| compound | space group | system | theory | remark | E_surf [J/m2] |
|---|---|---|---|---|---|
| tetragonal GaAg₂BO₄ | I4̄ | (121) facet | DFT-r2SCAN | - | 0.90 |
| Nb5Si3 | P63/mcm | (10-12) surface | DFT-r2SCAN | - | 1.98 |
| monoclinic CuGe₂P₃ | Cc | (100) facet | DFT-r2SCAN | may be polar | 0.97 |
| zincblende GaN | - | (331) facet | DFT-r2SCAN | may be polar | 2.64 |
| Fe2CoSn | F-43m | (111) surface | DFT-r2SCAN | - | 1.72 |
| trigonal Pt₁₂Ca₂Si₇ | P3̄ | (213̄1) facet | DFT-r2SCAN | - | 1.24 |
| monoclinic Mn₄O₉P₂ | P2₁/c | (010) facet | r2SCAN+U | - | 0.68 |
| monoclinic Mg₂Te₃O₈ | C2/c | (201) facet | DFT-r2SCAN | - | 0.49 |
| Ta2O3(TeO3)2 | P21/c | (001) surface | DFT-r2SCAN | - | 0.86 |
| Gd2CdSe4 | Fd-3m | (310) surface | DFT-r2SCAN | - | 0.60 |
| rhombohedral TiMgBi₂O₆ | R3 | (011̄2) facet | DFT-r2SCAN | - | 0.72 |
| cubic Be₁₅Cu₈Ta₆ | Fm3̄m | (331) facet | DFT-r2SCAN | - | 2.87 |
| Ti2Sn3O10 | Cmm2 | (010) surface | DFT-r2SCAN | - | 0.94 |
| Li2CaI4 | C2/m | (20-1) surface | r2SCAN+rVV10 | - | 0.22 |
| RhSbAs | P21/c | (100) surface, another cut | DFT-r2SCAN | - | 1.19 |
| tetragonal Mg₂KCs₂F₇ | I4/mmm | (001) facet | DFT-r2SCAN | - | 0.09 |